Simulation summary

Task: estimate the HSE06 hybrid DFT result for defect chalcopyrite ZnAl₂Te₄.
Answer: calculated bandgap 2.52 eV

Q: What does r2SCAN meta-GGA give for the (101̄0) surface of MgTaAsS (No. 186)?
A: The surface energy γ is 0.65 J m⁻².